compound	symmetry	case	method	remark	result
orthorhombic Zr4AlN2	Cmcm	H_i defect	DFT (r2SCAN)	-	binding energy of one added H atom 0.66 eV; volume that one added H atom takes up 1.5 Å³; change of the cell's net moment with one H atom added 0.00 μB
cubic Ti4C3N	Pm-3m	H_i defect	DFT (r2SCAN)	-	binding energy of one added H atom -1.35 eV; volume that one added H atom takes up 2.7 Å³; change of the cell's net moment with one H atom added 0.00 μB
hexagonal LaPd5	P6/mmm	H_i defect	DFT (r2SCAN)	-	binding energy of one added H atom 0.21 eV; volume that one added H atom takes up -3.2 Å³; change of the cell's net moment with one H atom added 0.00 μB
rhombohedral Mn3C2	R-3c	H_i defect	DFT (r2SCAN)	-	binding energy of one added H atom -0.53 eV; volume that one added H atom takes up 0.6 Å³; change of the cell's net moment with one H atom added -0.28 μB; net moment lost on adding one H atom 0.28 μB
L10 CoPt	-	H_i defect	DFT (r2SCAN)	-	binding energy of one added H atom -0.43 eV; volume that one added H atom takes up 3.0 Å³
tetragonal Nb3Si	-	H_i defect	DFT (r2SCAN)	-	binding energy of one added H atom 0.49 eV; volume that one added H atom takes up 2.4 Å³; change of the cell's net moment with one H atom added 0.00 μB
Co6AlGe	Fm-3m	interstitial H	DFT (r2SCAN)	-	binding energy of one added H atom -0.33 eV; volume that one added H atom takes up 1.3 Å³; change of the cell's net moment with one H atom added -0.30 μB
trigonal ScHf3N2	P-3m1	H_i defect	DFT (r2SCAN)	-	binding energy of one added H atom 1.19 eV; volume that one added H atom takes up 0.5 Å³; change of the cell's net moment with one H atom added 1.83 μB
rhombohedral Sr7Nb6O21	R-3	H_i defect	DFT (PBEsol)	-	binding energy of one added H atom -0.45 eV; volume that one added H atom takes up -0.6 Å³; change of the cell's net moment with one H atom added 0.00 μB
tetragonal CeMn2Ge4O12	P4/nbm	H_i defect	r²SCAN+U	may include the filling of a band	binding energy of one added H atom 0.35 eV
rhombohedral MgB9N	R-3m	H_i defect	DFT (r2SCAN)	-	binding energy of one added H atom -2.37 eV; volume that one added H atom takes up 2.7 Å³; change of the cell's net moment with one H atom added 1 μB
La2BiN	P4/nmm	interstitial H	r²SCAN+rVV10	-	binding energy of one added H atom -0.01 eV; volume that one added H atom takes up 3.7 Å³; change of the cell's net moment with one H atom added 0.00 μB